## tetragonal AgCuIn2Te4(100) (I-42m, tetragonal), 12.6 Å film
HSE06 results
computed Eg^dir: 0.946 eV

## orthorhombic Y2Se2Te(100) (Immm, orthorhombic), 8.4 Å film
HSE12 results
computed Eg^dir: 2.165 eV